Computed values

r²SCAN+rVV10 gives the (001) surface of ZrS3 (P21/m) an ionisation energy of 6.30 eV. a model fitted to full electron-phonon transport (PBEsol, on bands fitted to HSE06's, with spin-orbit coupling) gives tetragonal Li2SrSnTe4 (#121) an optimal orientation-averaged n-type S²σ from a model fitted to full e-ph matrix elements of 4.1 μW/(cm K²). full matrix elements in PBEsol, on HSE06's bands predicts that orthorhombic Ca2CdP2 (#36) has an electron mobility calculated with full electron–phonon matrix elements of 99 cm²/Vs. HSE06, on the structure from r²SCAN+U, of the electrons alone, at long wavelengths gives Li3Co3Ge6O16 (P21) a birefringence magnitude of 0.149 and a refractive index n of 2.009.